SbOF$_{3}$ (Immm) by r2SCAN+rVV10 => mean atomic volume 12.4 A^3/atom